[RPBE] Mo at the Σ9 (114)[1-10] symmetric tilt grain boundary in fcc Ir, one solute atom per 1.25 nm² (remark: only its sign in r2SCAN was checked against measurements; the parted cell's thin grains changed as it relaxed): solute-induced change in the work of separation per solute atom in the Rice-Wang model, lowest-energy site on either fracture surface (negative = embrittling) = -0.03 eV
[rev-vdW-DF2//r2SCAN+rVV10] hydroxylated wurtzite ZnO(10-10), with 3.0 terminal OH, 3.0 bridging OH and 3.0 H2O per nm², reaction O-H* + Sn(NMe2)4 → O-Sn(NMe2)3* + HNMe2 (first ligand exchange), 1.34 nm² cell (remark: not checked against measurements): adsorption energy of the reactant before it reacts (negative values mean binding) = -1.02 eV, ΔE_rxn from the separated reactants to the separated products = -0.82 eV, ΔE_rxn from the separated reactants to the separated products, at the most favourable site found = -0.98 eV, ΔE_rxn from the separated reactants to the adsorbed products, prior to desorption = -1.13 eV, product desorption energy = 0.31 eV
[PBEsol molecular dynamics] surface obtained by adding 13.5 F atoms per nm² to pristine Si(100) with tilted dimers in p(2×2) order, one impact of a neutral 15 eV Ar atom, incident along the normal, aimed at a point 0.1 Å from the highest atom, which is F, on a line that passes 0.10 Å from F 1.0 Å above the top and 1.01 Å from Si 0.2 Å below the top, slab at 0 K (remark: not checked against measurements; one trajectory, not a mean): maximum depth d_max of Ar below the topmost host atom (negative above it) = -0.65 Å, largest energy transferred to a single slab atom = 10.06 eV
[r2SCAN+rVV10 on r2SCAN geometries] (111) surface of aluminum, initially bare, with 21.8 fluorine atoms added per square nanometer, recoil ejection of AlF from the surface, kick along the outward normal to the group AlF as a whole with ligands that it shared with its neighbours, which has 3 Al-Al, 5 Al-F and 1 F-Al bonds to the surface and whose Al lies 1.01 Å below the highest atom, 0.83 nm² cell at 0 K (remark: the same calculation in r2SCAN missed its lab check on differences between elements' cohesive energies): frozen-fragment dissociation energy for loss of neutral AlF = 11.20 eV
[binary-encounter-Bethe (BEB) theory on G0W0 levels//ωB97X-D3(BJ)] gaseous InHF, name: fluorohydridoindium (remark: not checked against measurements): position of the maximum in the electron ionisation cross-section = 94 eV
[PBEsol on r2SCAN geometries] ZrB2 (P6/mmm), Rh on the B site (Rh(B)) (remark: not checked against measurements; may not be converged with the cell's size): defect formation energy of dissolved Rh, chemical potentials fixed by bulk Rh and bulk B = 4.31 eV
[PBE0-D3(BJ)/SMD//B3LYP-D4] aqueous cleavage of the Si-N bond of SiCl(OH)2-NHSiH3 (a cluster model of nitride with leftover Cl) by H2F3⁻, 3 further explicit waters, etchant at 1 mol/L, associative path (remark: this method missed its lab check; the change with temperature is unreliable; ωB97M-V's Si-N barriers are far below those from measured etch rates): common logarithm of the transition-state theory (TST) rate per bond per second in 1 molar etchant at 80 °C = 5.5
[r2SCAN ΔSCF on r2SCAN+rVV10 geometries] hydroxylated anatase TiO2(001) surface (4.7 terminal OH/nm²), Ti atom (in F3Ti; bonded to 3 F, and to 2 O of the surface) of the adsorbed product of the step O-H* + TiF4 → O-TiF3* + HF, coverage 0.78 per nm² (remark: its lab check passed, but had no case like this; the real surface's full reconstruction is left out; the product may have lower forms; less sure, as electrons probably drifted into a level that the hole pulls down; less sure for a transition metal in a compound): Ti 2p3/2 binding energy shift relative to the substrate peak = 0.62 eV, Ti 2p3/2 final-state shift vs. the substrate line = 1.11 eV
[RPBE-D3//r2SCAN+rVV10] acetylacetone (enol) adsorbed on α-cristobalite SiO2(101) with 4.9 Si-H per nm², coverage 0.61 per nm², reacted: C5H9O2 (with H from the surface, on Si) (remark: not checked against measurements; other products may be lower): ΔE_ads, reactive, from the gas phase (exothermic < 0) = -1.17 eV
[r2SCAN+rVV10] initially clean Pd(111) after adsorption of 1.3 Cl atoms per nm², removal of one surface atom as Pd(g), 0.79 nm² cell (remark: not checked against measurements; an upper bound; its electronic state is in doubt; r2SCAN+rVV10's magnetism here may be an artefact): minimum removal energy over the sites sampled, any ligands coming from the surface = 5.37 eV
[hybrid DFT (HSE06)] m-HfO2, Ti-N pair (Ti(Hf)–N(i)), net spin 1 μB at charge 0 and 0 μB at charge -1 (remark: one charge is never the lowest (negative U)): (0/-) CTL above the VBM = 2.55 eV, (0/-) CTL below the CBM = 3.17 eV
[DFT (r2SCAN)] an interstitial N2 molecule in amorphous In-Zn oxide (In:Zn = 1:2), mean over sites beside voids (remark: a learned potential made the glass; not checked against measurements; a lower hop is often missed; one hop doesn't show how mobile it is): barrier height of the easiest single hop of N2 to a new site, charge state 0 = 1.66 eV
[PBE0-D3(BJ)//ωB97X-D3(BJ)] gas-phase abstraction reaction of SiCl(CH3)3 with CH3 to give SiCl(CH2)(CH3)2 and CH4: ΔH_rxn at 298 K = -12.9 kJ/mol
[G0W0@ωB97X-D3(BJ)//ωB97X-D3(BJ)] gaseous NiHF, name: fluorohydridonickel (remark: not checked against measurements): electron binding energy of occupied level 13, numbered downward from the highest with degenerate levels taken together = 16.1 eV, electron binding energy of occupied level 14, numbered downward from the highest with degenerate levels taken together = 16.7 eV, electron binding energy of occupied level 15, numbered downward from the highest with degenerate levels taken together = 34.9 eV
[hybrid DFT (HSE06)] wurtzite GaN (P63mc), Cd-Ga pair (Cd(Ga)–Ga(i)), charge +1, spin 1/2, about Cs symmetry, nucleus: Cd with 3 N at 2.05 to 2.21 Å and 1 Ga at 2.43 Å, part of the defect, 2.43 Å from the atom with the most spin (remark: this charge is never the stable one): integrated spin magnetization in the atom's Voronoi volume = 0.018 electrons, atomic s spin population ρs (PAW sphere) = -0.001 electrons, integrated p spin density inside the atomic PAW sphere = -0.002 electrons, Nd↑ − Nd↓ in the atom's PAW sphere = 0.016 electrons, f-orbital spin population in the atom's PAW sphere = 0.006 electrons
[DFT (r2SCAN)] Al4Ca (I4/mmm), reconfigured defect derived from N substituting for Al, begun on the 4d Al site (remark: a host atom left its site as it relaxed): ΔV_rel, 180-site supercell = -16.3 Å³, shortest defect–Al distance = 1.88 Å, relaxation displacement of the N defect atom away from the site where it began = 1.46 Å
[HSE06 ΔSCF on r2SCAN+rVV10 geometries] β-Si3N4 (0001) facet functionalized with NH2 at 6.0/nm² and NH at 6.0/nm², Ti atom (in a molecule with no bond to the surface; bonded to 4 N) of intact adsorbed Ti(NMe2)4, coverage 0.67 per nm² (remark: not checked against measurements; less sure for a transition metal in a compound): core-level Ti 2p3/2 binding-energy shift (relative to Ti bonded to 4 N in gaseous Ti(NMe2)4) = -0.57 eV
[HSE06 on r2SCAN geometries] amorphous Ga-Zn oxide (Ga:Zn = 1:5), O atom (neighbours Ga at 1.97 Å (which has 4 O), Zn at 1.98 Å (3 O), Zn at 1.99 Å (4 O), Zn at 2.09 Å (3 O); 2.62 Å from the defect) at an O vacancy holding one H (charge +1; as H on metal; the missing O was bonded to 1 Ga and 3 Zn; nearest metals Ga at 1.8 Å, Zn at 2.0 Å, Zn at 2.5 Å, Zn at 2.7 Å and Ga at 3.2 Å) (remark: such values missed their lab check; a learned potential made the glass): ¹⁷O quadrupole coupling constant (C_Q) = 3.51 MHz, EFG tensor asymmetry = 0.49
[RPBE//rev-vdW-DF2] reaction H2* + Cl* → HCl* + H* on Si-terminated tetragonal MoSi2(112) precovered with 8.1 Cl per nm², 1.24 nm² cell (remark: not checked against measurements; the surface itself rearranges; the layer rearranges into a lower form than its reference; the layer has a lower arrangement that the search missed; may include a further rebuilding of the surface): reaction energy for separately adsorbed reactants and products = -0.44 eV
[ωB97M-V/C-PCM//B3LYP-D4] the aqueous cleavage of the Si-Si bond of SiH(SiH3)2-SiH3 (a cluster model of silicon) by OH⁻, no further explicit waters, etchant at 1 mol/L, associative path (remark: this method missed its lab check; with so few waters the barrier may be far off): free energy of activation ΔG_act (25 °C, max. rise from reactants or any prior minimum) = 24.9 kJ/mol, common logarithm of the transition-state theory (TST) rate per bond per second in 1 molar etchant at 25 °C = 8.4
[DFT (PBEsol)] amorphous Ta60Al15C25, melt-quenched (remark: a learned potential made the glass): characteristic distance from Al to its nearest Al neighbour = 2.66 Å, typical nearest-neighbour distance from Al to C = 2.77 Å, typical nearest-neighbour distance from Al to Ta = 2.67 Å, characteristic distance from C to its nearest C neighbour = 3.01 Å, typical nearest-neighbour distance from C to Ta = 2.11 Å, characteristic distance from Ta to its nearest Ta neighbour = 2.80 Å
[binary-encounter-Bethe (BEB) theory on G0W0 levels//ωB97X-D3(BJ)] gaseous CuI2, name: copper diiodide (remark: not checked against measurements): total electron-impact ionization cross section at 10 eV = 0.126 Å², total electron-impact ionization cross section at 12 eV = 1.51 Å², total electron-impact ionization cross section at 15 eV = 4.02 Å², total electron-impact ionization cross section at 20 eV = 7.18 Å², total electron-impact ionization cross section at 30 eV = 11.0 Å², total electron-impact ionization cross section at 50 eV = 13.4 Å²
[harmonic transition-state theory on RPBE//rev-vdW-DF2] the reaction MoCp(CO)2(NO)* → MoCp(CO)2* + NO* on Mo(110) precovered with 11.4 O per nm², 1.75 nm² cell (remark: the layer has a lower arrangement that the search missed; the layer rearranges into a higher form than its reference, and a lower one may exist; may be too fast, as any rise to the separated fragments isn't counted): log10 of the reactive sticking probability at 300 °C, assuming no blocking by the layer = -13.3
[HSE06 on r2SCAN geometries] a-In-Ga-O (cation ratio In:Ga = 1:5), O atom (bonded to 1 In and 2 Ga; 3.20 Å from the defect) at interstitial H (charge -1; as H on metal; nearest metals Ga at 1.6 Å, Ga at 2.3 Å, Ga at 2.4 Å, Ga at 2.8 Å and Ga at 3.0 Å) (remark: such values missed their lab check; a learned potential made the glass; usually not the lowest form at this charge): ¹⁷O quadrupole coupling constant (C_Q) = 5.76 MHz
[G0W0@ωB97X-D3(BJ)//ωB97X-D3(BJ)] gaseous SbEt, name: ethylantimony (remark: not checked against measurements): electron binding energy of occupied level 1, numbered downward from the highest with degenerate levels taken together = 8.2 eV, electron binding energy of occupied level 2, numbered downward from the highest with degenerate levels taken together = 9.5 eV, electron binding energy of occupied level 3, numbered downward from the highest with degenerate levels taken together = 10.0 eV, electron binding energy of occupied level 4, numbered downward from the highest with degenerate levels taken together = 12.9 eV, electron binding energy of occupied level 5, numbered downward from the highest with degenerate levels taken together = 13.2 eV, electron binding energy of occupied level 6, numbered downward from the highest with degenerate levels taken together = 14.1 eV
[DFT (r2SCAN)] HfZrO4 (P21), interstitial Cr, an ordered alloy (remark: this charge state isn't settled): Cr–O nearest-neighbour bond length for charge +6 = 1.71 Å, Cr–O nearest-neighbour bond length for charge +1 = 1.95 Å, Cr–O nearest-neighbour bond length for charge 0 = 1.95 Å
[hybrid DFT (HSE06)] monoclinic ZrO2 (P21/c), Cl on O's site next to Hf on Zr's site, charge 0, spin 1/2, on the O site with 3 Zr at a mean 2.09 Å, about C1 symmetry, nucleus: Hf with 6 O at 2.03 to 2.34 Å and 1 Cl at 2.42 Å, part of the defect, 4.63 Å from the atom with the most spin (remark: hardly checked against measurements for such a metal; the isotropic part lacks core polarization): Hf-177 isotropic HFCC = 1.36 MHz, ¹⁷⁷Hf dipolar HFC A_dip (A∥ = A_iso + 2A_dip) = 0.13 MHz
[harmonic transition-state theory on rev-vdW-DF2] the reaction Ni(CH2CHCH2)* → Ni(CH2CHCH)* + H* on Ni/Si-terminated NiSi(010) (axes b < a < c) (remark: this method missed its lab check on barriers): log10 k_fwd (s⁻¹) at 200 °C = 5.8, log10 k_fwd (s⁻¹) at 300 °C = 7.0, log10 k_fwd (s⁻¹) at 400 °C = 7.9, common logarithm of the rate constant of the back reaction in s⁻¹ per site, at 300 °C and unit coverages = 8.2
[rev-vdW-DF2] Co(CH2CHCH2)(CO)3(ads) → Co(CH2CHCH2)(CO)2(ads) + CO(ads) on CoSi2(111) (Si termination, Co precoverage 6.1 nm⁻²), 1.49 nm² cell (remark: this method missed its lab check on clean surfaces' barriers; the barrier may be far too high, as the path may not begin at the reactant's lowest pose; it binds differently on the clean surface): difference in gas-referenced transition-state energy between the covered and clean surfaces (covered − clean) = -1.97 eV
[DD-PBE0 on HSE06 geometries] wurtzite AlN (P63mc), Pd on the Al site (Pd(Al)), charge +1, spin 1, about C3v symmetry, nucleus: Al with 4 N at 1.87 to 1.93 Å, 3.19 Å from the atom with the most spin, mean of 3 alike (remark: the isotropic part lacks core polarization): ²⁷Al Fermi contact coupling A_iso = 3.64 MHz, ²⁷Al dipolar hyperfine coupling b (A∥ = a_iso + 2b) = 0.48 MHz
[r2SCAN+rVV10] an α-In2Se3-type monolayer of Ga2Se3, at -4% biaxial strain, in a form with both metals fourfold, on the polar form's lattice (remark: not checked against measurements): E − E_polar = 99.34 meV per 5-atom cell
[PBEsol on r2SCAN+rVV10 geometries] hexagonal wurtzite Zn0.67Mg0.33O(0001) slab between the N-terminated (111) surfaces of two HfN electrodes shorted together, 8 cation planes thick, ordered alloy with zigzag chains of the rarer cation, rock-salt HfN strained to fit the film, abrupt single-domain model (remark: the same calculation in r2SCAN+rVV10 missed its lab check; an electrode reconstructed; a band edge is near the Fermi level in r2SCAN+rVV10, so carriers may spill into the film; includes any change in the interface's bonding): n-type SBH difference between polarization states (away from minus toward the electrode) = 0.60 eV